First-principles data

Mo–ring bond cleavage in adsorbed Mo(cyclo[CCHCHCHCH]) on Mo(110), giving Mo* and cyclo[CCHCHCHCH]* | RPBE//rev-vdW-DF2 (remark: the saddle has no imaginary mode on a rigid slab) | Ea from the adsorbed reactant 0.09 eV
reaction Ru(dmbd)(CO)2* → Ru(dmbd)(CO)* + CO* on Ru(10-11), dmbd: 2,3-dimethylbutadiene | rev-vdW-DF2 (remark: this method missed its lab check) | Ea from the adsorbed reactant 0.28 eV
Rh(CH₃C(O)CHC(CH₂)O)(C₂H₄)₂(a) → Rh(C₂H₄)₂(a) + CH₃C(O)CHC(CH₂)O(a) on rhodium (111) | RPBE//rev-vdW-DF2 | Ea from the adsorbed reactant 0.31 eV
Al(CH₃CH(CH₂)CH₃)3Cl* → Al(CH₃CH(CH₂)CH₃)2Cl* + CH₃CH(CH₂)CH₃* on the Al/Ir-terminated IrAl(110) surface | RPBE//rev-vdW-DF2 (remark: a bond is so stretched that an adsorbate may be little more than its pieces; the path may not begin at the reactant's pose; DFT didn't follow the whole path) | Ea from the adsorbed reactant 0.30 eV
CCHCHCHC(ads) → CHCHC(ads) + CHC(ads) on γ-TiAl(110) with Al termination | rev-vdW-DF2 (remark: this method missed its lab check; a much lower path may exist) | Ea from the adsorbed reactant 1.47 eV
MoO₂Cl₂(ads) → MoOCl₂(ads) + O(ads) on Si-terminated tetragonal MoSi₂(112) | RPBE//rev-vdW-DF2 | Ea from the adsorbed reactant 0.52 eV | saddle-point energy with respect to the gaseous reactant -0.88 eV
reaction AlCpCl2* → AlCpCl* + Cl* on Al-terminated Al3Ta(110) | optB88-vdW//rev-vdW-DF2 (remark: the same calculation in rev-vdW-DF2 missed its lab check; the top lies below the separated reactants or products) | Ea from the adsorbed reactant 0.45 eV | saddle-point energy with respect to the gaseous reactant -2.00 eV
reaction Ru(tmm)(CO)2* → Ru(tmm)(CO)* + CO* on Al-terminated RuAl(100), tmm: trimethylenemethane | rev-vdW-DF2 (remark: this method missed its lab check; a bond is so stretched that an adsorbate may be little more than its pieces; the barrier may be far too high, as the path may not begin at the reactant's lowest pose) | Ea from the adsorbed reactant 1.44 eV